- ZnInGaO₄ (R3m), V_O, ordered cell, site: O (nearest neighbors 1 Ga, 3 In), charge state: 0: HSE06 (remark: its small supercell probably lowers the symmetry; a lower structure may have been missed; this charge state may not be the stable one) distance of the 2 nearest-neighbour In atoms from the vacant lattice site 2.10 angstrom, 3rd shortest vacancy–In distance 2.16 angstrom, shortest vacancy–Ga distance 2.21 angstrom
- bixbyite In₂O₃ (Ia3̄), V_O, in the q = +2 charge state: GGA-PBEsol (remark: a lower structure may have been missed; this charge state may not be the stable one) shortest vacancy–In distance 2.32 angstrom, vacancy–In distance (2nd to 3rd nearest In atoms) 2.38 angstrom, separation between the vacancy and its 4th closest In atom 2.48 angstrom, shortest vacancy–O distance 2.56 angstrom, distance of the 2nd closest O atom from the vacancy site 2.62 angstrom, 3rd shortest vacancy–O distance 2.66 angstrom